[HSE06 hybrid DFT] cubic yttria (space group #206), Mn substituting for Y, charge +1, spin 3/2, on the Y site with 6 O at a mean 2.28 Å, about S6 symmetry, nucleus: Y with 6 O at 2.24 to 2.37 Å, 3.44 Å from the atom with the most spin, mean of 6 alike: site spin magnetisation (Voronoi-cell integration) = 0.002 electrons, local s-channel spin population (PAW-sphere projection) = 0.001 electrons, net p-electron spin within the atom's projector augmented-wave sphere = 0.002 electrons, d-projected spin magnetization within the atom's PAW sphere = 0.002 electrons
[r2SCAN molecular dynamics] Si0.5Ge0.5(100)-2×1 passivated with one hydrogen atom per dimer atom, recoil ejection of GeH from the surface, kick 50° from the outward normal at a random open azimuth to the group GeH as a whole, which has 2 Ge-Ge and 1 Ge-Si bonds to the surface and whose Ge lies 1.45 Å below the highest atom, 1.22 nm² cell at 0 K, one trajectory after a recoil of 9.039 eV: maximum restoring force on GeH = 2.03 eV/Å, height gain of the GeH at peak restoring force = 0.950 Å, angle between the GeH velocity and the surface normal at the moment of escape = 72 °, tangential translational energy of the GeH fragment as it breaks free of the surface = 1.56 eV, kinetic energy of the GeH group about its centre of mass as it comes free = 0.17 eV, substrate kinetic energy as GeH escapes from the surface = 0.73 eV
[r2SCAN + Kubo-Greenwood on PBEsol geometries] Al3Sc (space group No. 221), Zr randomly substituted for Sc, mean over directions with stationary atoms, defect-to-lattice-site ratio 5.8:100, or 23% of the scandium positions (remark: the extrapolation to zero broadening is over 20% unsure): residual electrical resistivity = 6.3 μΩ·cm, specific residual resistivity of the defects ρ_0/c = 1.1 μΩ cm per % of sites
[HISS] α-quartz SiO2 (space group No. 154), Hf_Si-F_O associate, N↑ − N↓ equivalent to 0 μB at q = +1 and 1 μB at q = 0, higher-lying local minimum at q = +1 (remark: it has rearranged away from the named sites; one charge is never the lowest (negative U); the carrier changes its orbital on the way; one vibration describes it poorly; such barriers missed their lab check, and real ones can be far lower): classical hole trapping barrier from configuration-coordinate potential energy curves, defect charge 0 before capture = 0.84 eV, Marcus activation energy for hole capture by the defect in charge state 0 = 0.77 eV
[r2SCAN meta-GGA] SiC (space group F-43m), in biaxial tension in (111), equal strains in the plane, free along its normal: relative volume change at 24% biaxial strain = 49.5 %, relative volume change at 26% biaxial strain = 54.0 %
[r2SCAN+rVV10] InGaZnO4 (amorphous), reaction Zn-O + H2 → Zn-H + H-O of one molecule with one Zn-O bond, at one 2.05 Å bond picked for a low transition state, with the attacked Zn bonded to 4 O, and the leaving O to 2 Ga and 2 Zn at angles of 99°, 113° and 126° to the bond, in the product (remark: a learned potential made the glass; other bonds change too; reducing the cations instead may be far more favourable): QTAIM charge of the attacked Zn center = 1.10 e, net Bader charge on the departing O = -1.30 e, atoms-in-molecules (AIM) net charge of the molecule's attacking hydrogen = -0.36 e, net atomic charge of the transferred H from Bader analysis = 0.59 e
[HSE06 ΔSCF on r2SCAN+rVV10 geometries] aminated (001) surface of monoclinic HfO2 with 3.8 bridging NH2 and 3.8 bridging OH groups per nm², surface Hf atom (bonded to 5 O and N, and to S of the adsorbate; 1.3 Å below the adsorbate-free surface's top heavy atom) beside intact adsorbed H2S, 0.95 nm⁻² coverage (remark: its lab check passed, but had no case like this; the surface is metastable, as it has a lower form; less sure for a transition metal in a compound): Hf 4f7/2 BE shift from the substrate signal = -0.19 eV
[r2SCAN+rVV10] fluorinated α-phase Al2O3(0001) with 15.3 F per square nanometre, ligand transfer F* + SiBr4 → Br* + SiFBr3, which hands Br to a top Al atom (originally bonded to 3 O and 3 F), 1.37 nm² slab cell: q_Bader(Al, reacting atom) at the TS = 2.60 e, q_Bader(F, reacting atom) at the TS = -0.92 e, q_Bader(Si, reacting atom) at the TS = 2.72 e, q_Bader(Br, reacting atom) at the TS = -0.66 e
[RPBE//rev-vdW-DF2] reaction Al(CH3CH(CH2)CH3)2(hfac)* → Al(CH3CH(CH2)CH3)(hfac)* + CH3CH(CH2)CH3* on Al/Cu-terminated θ-CuAl2(101), hfac: hexafluoroacetylacetonate (remark: this method puts whole depositions too far uphill; the surface itself rearranges): reaction energy E_rxn, non-interacting separate adsorbates = -0.72 eV
[optB88-vdW on rev-vdW-DF2 geometries] clean aluminum (111) surface, ordered monolayer of the carboxylic acid C19H38O2 (R-COOH → RCOO* + ½ H2, R = octadecyl), packing density 4.84 molecules/nm², 1 per supercell (remark: not checked against measurements; noisy by about 0.05 eV): work function of the bare surface = 4.26 eV
[DD-RSH-CAM] rhombohedral LaAlO3, Re_Al center: d_NN(Re–O) at q = -2 = 2.12 Å, Re displacement from the ideal lattice site, charge state -2 = 0.01 Å
[r2SCAN meta-GGA] amorphous Ga-Zn oxide (Ga:Zn = 1:1), O atom (bonded to 3 Ga; 2.60 Å from the defect) at interstitial H (charge -1; as H on metal; nearest metals Zn at 1.6 Å, Zn at 1.7 Å, Ga at 3.2 Å, Ga at 3.2 Å and Ga at 3.5 Å) (remark: not checked against measurements; a learned potential made the glass; usually not the lowest form at this charge; includes a lasting rearrangement of the glass; without the cell's charged background, about 0.2 eV higher per unit of positive charge; with the core hole its sign may differ): O 1s binding energy shift in the initial-state approximation, relative to the O mean in the pristine film = 0.45 eV, initial-state O 1s core-level shift (CLS) from the same atom's binding energy in the pristine structure = -0.21 eV